Calculations on WAu5 in Cmmm, no. 65 (at the lattice parameters of WIr5) with r²SCAN+SOC yield an average DOS within approximately ±0.2 eV of the Fermi level of 0.838 states/eV per atom.
Calculations on BaGa2As2O7 in R32, no. 155 with r2SCAN yield a V/N of 17.3 Å³ per atom.
Calculations on ZrPtAg2 in Cmcm, no. 63 (at the lattice parameters of ZrPtPd2) with SOGGA yield an average DOS within approximately ±0.2 eV of the Fermi level of 0.791 states/eV per atom.
Calculations on Al3B2As5 in Imm2, no. 44 (+1.5% isotropic strain within the (100) plane) with PBE0 yield a computed minimum direct band gap of 2.190 eV.
With PBEsol, we obtain for Zn3SSeTe in Imm2, no. 44 (remark: doubtful) a static dielectric constant κ of 10.7.
With optB88-vdW, we obtain for GeSb3 in R-3m a computed energy band gap of 0.00 eV.
With MACE-MPA-0 (machine-learned potential), we obtain for HfNbCr4 in F-43m, no. 216 a V/N of 14.6 Å³ per atom.
Calculations on Sr4NiPtCu2P4 in Imm2, no. 44 with LDA (remark: doubtful: it includes the strain energy of another functional's geometry) yield a heat of formation of -0.96 eV/atom.